First-principles data

At the r2SCAN meta-GGA level, the (010) surface of Ba2YS3 (space group C2/m) (6.3 Å film) shows a work function Φ of 2.43 eV. According to r2SCAN meta-GGA, the W_Si defect in fluorite-type CoSi2 (space group Fm-3m) (site fraction 1/16) has a DOS near EF (about ±0.4 eV) of 0.336 states/eV per atom. According to DFT-LDA, the Va_P^× defect in Al2 As1 P1 (space group Pca21) (calculated in a cell of 32 atoms) (remark: doubtful) has a total magnetic moment per cell of 0.187 Bohr magnetons and a largest local spin magnetic moment μ_spin of 0.053 Bohr magnetons. According to DFT (PBEsol), Ca4 Cd3 Ge4 Hg1 (space group I-42m) has a volume of 23.1 Å^3/atom. At the r2SCAN meta-GGA level, Ga3AlP2SbAs (space group P1) shows a heat of formation of -0.42 eV per atom. According to HSE03, the (110) Ag1 La2 Sr1 surface (space group P4mm) (10.6 Å thick layer) has a DOS near EF (about ±0.2 eV) of 0.999 states/eV per atom. According to HSE06 hybrid DFT, Cr substituting for Ta in Ta2N (space group P-31m) (1 in 18) has a DOS near EF (about ±0.4 eV) of 0.279 states/eV per atom, a spin polarization near EF of 13.42 %, a total magnetic moment per cell of 2.238 Bohr magnetons and a largest local spin magnetic moment μ_spin of 2.641 Bohr magnetons. According to HSE06 hybrid DFT, Ag2 Au3 (space group I4/mmm) (remark: doubtful: it includes the strain energy of another functional's geometry) has a heat of formation of -0.05 eV per atom. At the HISS level, the (001) surface of Rh2MoO6 (space group P42/mnm) (9.0 Å film) (remark: doubtful) shows a conduction band minimum below the vacuum level of 3.41 eV. According to HSE06 hybrid DFT, the (100) Gd1 Pt1 Si1 surface (space group I41md) (8.2 Å thick layer) has a magnetic moment per atom of 2.43 μB per atom. At the HISS level, the (110) surface of PdNi2Al3 (space group P4/mmm) (8.2 Å film) (remark: doubtful) shows a work function Φ of 4.87 eV. According to PET-OMat-S (machine-learned potential), As1 Co4 P3 S4 (space group Cm) has a bulk modulus of 141 GPa. At the SCAN0 level, the Va_Fr^× defect in F3 Fr1 Pb1 (space group R3c) (calculated in a cell of 30 atoms) shows a calculated largest gap near EF of 3.536 eV and a calculated HOMO-LUMO energy gap ΔEHL of 0.000 eV. At the MS-B86bl level, the Pd_Y^× defect (4-fold site) in Pd2 Y3 (space group P4/mbm) (Pd-rich case, periodic cell with 30 atoms) (remark: doubtful: it includes the strain energy of another functional's geometry) shows a formation energy of -2.10 eV. At the HSE06 hybrid DFT level, As1 Cu1 Mg1 (space group P3m1) shows a DOS near EF (about ±0.2 eV) of 0.076 states/eV per atom. At the rVV10 level, the P_Se defect (site 1 of 3) in Nb2 S5 Se3 W2 (space group Pm) (site fraction 1/6) shows a DOS near EF (about ±0.4 eV) of 0.576 states/eV per atom. At the DFT (PBEsol) level, the (110) Mg5 Zn1 surface (space group P4/mmm) (6.7 Å thick layer) shows a DOS near EF (about ±0.2 eV) of 0.492 states/eV per atom. According to MACE-MPA-0 (machine-learned potential), the Va_Cl^× defect in Bi1 Cl1 Mn1 S2 (space group Pnma) (40-atom cell, chemical potentials of the pure elements) (remark: not the ground state) has a formation energy of 2.29 eV. According to DFT (PBEsol), the (100) Mo1 N2 Ti3 surface (space group C2/m) (8.5 Å thick layer) has a DOS near EF (about ±0.2 eV) of 0.732 states/eV per atom. According to HISS, Co1 Fe1 Ni2 (space group P-3m1) has a calculated band gap of 0.00 eV. According to PET-OMAD-S (machine-learned potential), the (11-20) Au1 C2 Hf4 Zn1 surface (space group P-6m2) (4.9 Å thick layer) has a γ_surf of 2.18 J/m². According to r2SCAN meta-GGA, In3Bi3SeS7 (space group Cm) has a mean separation ⟨d⟩ between selenium and its 4 closest neighbors of 2.844 Å and a mean separation ⟨d⟩ between sulfur and its 4 closest neighbors of 2.758 Å. According to r2SCAN meta-GGA, the Bi_W defect (site 1 of 3) in N4 V1 W3 (space group Pmm2) (site fraction 1/12) has a DOS near EF (about ±0.4 eV) of 0.472 states/eV per atom. At the HSE06 hybrid DFT level, the (110) Fe2 Ir3 Zn1 surface (space group P4/mmm) (5.7 Å thick layer) (remark: doubtful: it includes the strain energy of another functional's geometry) shows a γ_surf of 2.35 J/m².